DFT results

| compound | system | functional | remark | result |
|---|---|---|---|---|
| Zn substituting for one Si atom in the top layer of Si/Ti-terminated Ti5Si3(0001) | - | rev-vdW-DF2 | - | height of the zinc atom over the uppermost atoms of the pristine surface 0.55 Å; Zn displacement from the ideal lattice site 0.58 Å; distance from the zinc atom to its nearest titanium neighbor 2.66 Å; net charge on zinc (Bader partitioning) -0.64 e; maximum host-atom displacement 0.36 Å |
| Zn in place of one Si atom 5.0 Å below the Si/Ti-terminated TiSi(210) surface | axes b < c < a | rev-vdW-DF2 | - | height of the zinc atom over the uppermost atoms of the pristine surface -4.96 Å; Zn displacement from the ideal lattice site 0.04 Å; distance from the zinc atom to its nearest silicon neighbor 2.39 Å; distance from the zinc atom to its nearest titanium neighbor 2.58 Å; net charge on zinc (Bader partitioning) -0.86 e; maximum host-atom displacement 0.07 Å |
| Zn in place of one Ru atom 2.3 Å below the Ru(10-11) surface | - | rev-vdW-DF2 | - | height of the zinc atom over the uppermost atoms of the pristine surface -2.34 Å; Zn displacement from the ideal lattice site 0.06 Å; distance from the zinc atom to its nearest ruthenium neighbor 2.64 Å; net charge on zinc (Bader partitioning) 0.33 e; maximum host-atom displacement 0.05 Å |
| Zn in place of one Ti atom 1.3 Å below the Si-terminated C49-TiSi2(021) surface | axes a < c < b, Zn relaxes off the site | rev-vdW-DF2 | the real surface would probably be partly covered by its own adatoms | height of the zinc atom over the uppermost atoms of the pristine surface 0.02 Å; Zn displacement from the ideal lattice site 1.33 Å; distance from the zinc atom to its nearest silicon neighbor 2.52 Å; net charge on zinc (Bader partitioning) 0.21 e; maximum host-atom displacement 0.30 Å |